Computed values

compound, space group, method, remark, Debye temperature from elastic constants [K]
Fr2NaLiSe2, P-4m2, GGA-PBEsol, -, 146.0
PtCu2Al, P4/mmm, GGA-PBEsol, -, 343.3
BaSBr, Immm, GGA-PBEsol, -, 139.2
H8Mn3P2O12, P21/c, GGA-PBEsol, not the ground state, 497.6
Cr3W6Mo2, C2/m, GGA-PBEsol, -, 408.6
Hf2Ti2N, Cmmm, r²SCAN, -, 298.8
TaRuGe, P-6m2, r²SCAN, -, 360.6
Ag2Zn2AlGaTe6, P1, GGA-PBEsol, -, 198.6
SrAgBi, P-6m2, GGA-PBEsol, -, 177.6
Ta3SiC, Cmcm, GGA-PBEsol, -, 426.7
ordered Sn0.5Ge0.1Si0.4, Cm, MACE-MPA-0 (machine-learned potential), -, 241.3
GeSi6C7, Imm2, PET-OMat-S (machine-learned potential), -, 1039